Calculated properties

| Compound | Symmetry | System | Method | Bandgap calculated with spin–orbit coupling (SOC) [eV] | Theoretical minimum direct band gap over the sampled k-points [eV] |
|---|---|---|---|---|---|
| Sn0.25Pb0.75O | P4/nmm | statistically disordered mixed crystal | HSE | 1.19 | 2.78 |